Calculated properties

formula  symmetry  system  method  perpendicular strain ε⊥ along the (001) normal [%]
GeS2  P4_2/nmc, No. 137  (001) plane strained biaxially by -3%  PBE+D3(BJ)  2.728
Cd2Se3Zn  I-4m2, No. 119  (001) plane strained biaxially by -1%  GGA-PBE  1.266
MgO4Pb3  I4mm, No. 107  (001) plane strained biaxially by +0.75%  rev-vdW-DF2  -1.397
Al2Pt  I4/mmm, No. 139  (001) plane strained biaxially by -1%  GGA-PBE  0.528
Fe2CoPd  P4/mmm  -3% biaxial strain in the (001) plane  GGA-PBE  4.009
Ca2H2ClBr  P4mm  -3% biaxial strain in the (001) plane  PBE+D3(BJ)  5.844
Cu2MgNd2  P4/mbm, No. 127  (001) plane strained biaxially by -2.4%  GGA-PBEsol  3.380
FeMnNi6  P4/mmm, No. 123  (001) plane strained biaxially by +1%  GGA-PBE  -1.123
FNaNb4O5  P4/mmm, No. 123  (001) plane strained biaxially by +1%  r²SCAN  -0.542
O9Pb3Ti2Zr  P4mm, No. 99  (001) plane strained biaxially by -3%  GGA-PBEsol  8.525
CuAu-I ordered In0.5Ga0.5As  P-4m2, No. 115  (001) plane strained biaxially by +0.8%  r²SCAN  -0.776
ordered MgS0.25Se0.25Te0.5  P-42m, No. 111  (001) plane strained biaxially by -0.5%  GGA-PBEsol  0.735